Simulation summary

Calculations on Cs2Rb2RhO4 in C2/m with r²SCAN shifted to the HSE06 gap yield a RI at 589 nm (vibration direction 27° from a) of 1.77, a n (E ∥ b, λ = 589 nm) of 2.21 and a refractive index n for 589 nm light polarised at 42° to the c axis of 2.27.